ruthenium substituting for a single silicon atom 3.1 Å beneath the nickel-terminated (100) surface of delta-Ni₂Si, b < a < c setting; rev-vdW-DF2 (remark: a whole plane shifted sideways, so it may depend on the slab's size); Ru height above the topmost atoms of the clean surface: -2.90 Å; displacement Δr of Ru from its nominal lattice site: 0.23 Å; nearest-neighbor Ru–Ni distance: 2.37 Å; nearest-neighbor Ru–Si distance: 2.45 Å; Bader net atomic charge Q(Ru): -0.18 e; maximal displacement magnitude among host atoms: 0.73 Å
Ru in place of one Ni atom in the top plane of the ferromagnetic Ni(111) surface; rev-vdW-DF2; Ru height above the topmost atoms of the clean surface: 0.05 Å; displacement Δr of Ru from its nominal lattice site: 0.05 Å; nearest-neighbor Ru–Ni distance: 2.48 Å; Bader net atomic charge Q(Ru): -0.05 e; change in the slab's magnetic moment: 0.5 μB; maximal displacement magnitude among host atoms: 0.03 Å
Ru in place of one Al atom in the top plane of the Al-terminated Al3Ta(110) surface; rev-vdW-DF2; Ru height above the topmost atoms of the clean surface: -0.10 Å; displacement Δr of Ru from its nominal lattice site: 0.10 Å; nearest-neighbor Ru–Al distance: 2.49 Å; nearest-neighbor Ru–Ta distance: 2.74 Å; Bader net atomic charge Q(Ru): -2.02 e; maximal displacement magnitude among host atoms: 0.13 Å
Ru_Si in tetragonal MoSi₂(110) (Mo/Si termination, site depth 4.5 Å); rev-vdW-DF2; Ru height above the topmost atoms of the clean surface: -4.48 Å; displacement Δr of Ru from its nominal lattice site: 0.17 Å; nearest-neighbor Ru–Mo distance: 2.51 Å; nearest-neighbor Ru–Si distance: 2.54 Å; Bader net atomic charge Q(Ru): -0.48 e; maximal displacement magnitude among host atoms: 0.07 Å
Cu(100) with one Cu atom 3.6 Å below the surface replaced by Ru; rev-vdW-DF2; Ru height above the topmost atoms of the clean surface: -3.56 Å; displacement Δr of Ru from its nominal lattice site: 0.00 Å; nearest-neighbor Ru–Cu distance: 2.56 Å; Bader net atomic charge Q(Ru): -0.21 e; maximal displacement magnitude among host atoms: 0.07 Å
Ru substituting for one Ta atom at a depth of 1.2 Å in Si-terminated TaSi₂(101̄2); rev-vdW-DF2; Ru height above the topmost atoms of the clean surface: -1.44 Å; displacement Δr of Ru from its nominal lattice site: 0.24 Å; nearest-neighbor Ru–Si distance: 2.43 Å; Bader net atomic charge Q(Ru): -0.69 e; maximal displacement magnitude among host atoms: 0.11 Å
Ru in place of one Si atom in the top plane of the Si-terminated C54-TiSi2(111) surface, axes a < b < c; rev-vdW-DF2 (remark: the clean surface is partly reconstructed); Ru height above the topmost atoms of the clean surface: -0.18 Å; displacement Δr of Ru from its nominal lattice site: 0.19 Å; nearest-neighbor Ru–Si distance: 2.27 Å; nearest-neighbor Ru–Ti distance: 2.48 Å; Bader net atomic charge Q(Ru): -1.14 e; maximal displacement magnitude among host atoms: 0.22 Å
Ru substituting for one Co atom at a depth of 0.2 Å in Al/Co-terminated CoAl(110); rev-vdW-DF2 (remark: run without spin, though it may be magnetic); Ru height above the topmost atoms of the clean surface: -0.09 Å; displacement Δr of Ru from its nominal lattice site: 0.11 Å; nearest-neighbor Ru–Al distance: 2.48 Å; nearest-neighbor Ru–Co distance: 2.87 Å; Bader net atomic charge Q(Ru): -2.23 e; maximal displacement magnitude among host atoms: 0.06 Å
substitutional Ru on one Si site 4.6 Å below the Si-terminated NiSi₂(111) surface, structural relaxation displaces ruthenium from the site; rev-vdW-DF2; Ru height above the topmost atoms of the clean surface: -2.31 Å; displacement Δr of Ru from its nominal lattice site: 2.30 Å; nearest-neighbor Ru–Si distance: 2.42 Å; nearest-neighbor Ru–Ni distance: 2.71 Å; Bader net atomic charge Q(Ru): -0.67 e; maximal displacement magnitude among host atoms: 0.25 Å